{"formula": "TiCuAl₄", "sg": "I4/mmm, tetragonal", "xc": "PBEsol", "E_f [eV atom⁻¹]": -0.32}
{"formula": "V₄Be₂C₅", "sg": "P3̄m1, trigonal", "case": "spin-restricted", "xc": "r2SCAN", "E_f [eV atom⁻¹]": -0.45}